Computed values

We ran r2SCAN on Ti3Au4In (P4/mmm) and found that its 450 nm reflectance is 45 %, its 550 nm reflectance is 51 %, its 633 nm reflectance is 56 % and its 650 nm reflectance is 56 %. We ran r2SCAN on NdNiGa (No. 62) and found that its 450 nm reflectance is 49 %, its 550 nm reflectance is 53 %, its 633 nm reflectance is 52 % and its 650 nm reflectance is 51 %. We ran r2SCAN on Ti$_3$Zn (No. 221) and found that its 450 nm reflectance is 49 %, its 550 nm reflectance is 55 %, its 633 nm reflectance is 59 % and its 650 nm reflectance is 60 %. We ran r2SCAN on Ca$_4$RuIr$_2$ (No. 12) and found that its 450 nm reflectance is 48 %, its 550 nm reflectance is 46 %, its 633 nm reflectance is 44 % and its 650 nm reflectance is 44 %. When MgNi$_4$Sn$_6$ (No. 121) is calculated with r2SCAN, the 450 nm reflectance is 52 %, the 550 nm reflectance is 55 %, the 633 nm reflectance is 54 % and the 650 nm reflectance is 54 %. We ran r2SCAN on Ti$_3$Nb$_3$Pt$_2$ (No. 155) and found that its 450 nm reflectance is 62 %, its 550 nm reflectance is 69 %, its 633 nm reflectance is 67 % and its 650 nm reflectance is 66 %. We ran r2SCAN on SrCu$_2$In$_3$ (No. 63) and found that its 450 nm reflectance is 64 %, its 550 nm reflectance is 63 %, its 633 nm reflectance is 61 % and its 650 nm reflectance is 61 %. We ran r2SCAN on SrY$_3$ (No. 187) and found that its 450 nm reflectance is 56 %, its 550 nm reflectance is 57 %, its 633 nm reflectance is 54 % and its 650 nm reflectance is 54 %. We ran r2SCAN on Eu$_3$Pt$_7$B$_2$ (No. 166) and found that its 450 nm reflectance is 51 %, its 550 nm reflectance is 54 %, its 633 nm reflectance is 62 % and its 650 nm reflectance is 63 %. When Y$_4$GaSeS$_2$ (No. 10) is calculated with r2SCAN, the 450 nm reflectance is 32 %, the 550 nm reflectance is 36 %, the 633 nm reflectance is 42 % and the 650 nm reflectance is 42 %. When Y$_2$MgAu$_3$Ga$_4$ (No. 115) is calculated with r2SCAN, the 450 nm reflectance is 48 %, the 550 nm reflectance is 51 %, the 633 nm reflectance is 52 % and the 650 nm reflectance is 51 %. We ran r2SCAN on La$_5$Si$_3$C (No. 193) and found that its 450 nm reflectance is 46 %, its 550 nm reflectance is 46 %, its 633 nm reflectance is 45 % and its 650 nm reflectance is 44 %. We ran r2SCAN on Ca$_3$Ag$_2$Al$_9$ (No. 71) and found that its 450 nm reflectance is 63 %, its 550 nm reflectance is 61 %, its 633 nm reflectance is 63 % and its 650 nm reflectance is 64 %. When Zr$_2$CuAl$_4$ (No. 63) is calculated with r2SCAN, the 450 nm reflectance is 49 %, the 550 nm reflectance is 53 %, the 633 nm reflectance is 50 % and the 650 nm reflectance is 50 %. We ran r2SCAN on Rh$_5$Si$_3$ (No. 55) and found that its 450 nm reflectance is 52 %, its 550 nm reflectance is 57 %, its 633 nm reflectance is 57 % and its 650 nm reflectance is 56 %. We ran r2SCAN on SrAu$_4$In$_6$ (No. 121) and found that its 450 nm reflectance is 69 %, its 550 nm reflectance is 73 %, its 633 nm reflectance is 73 % and its 650 nm reflectance is 73 %.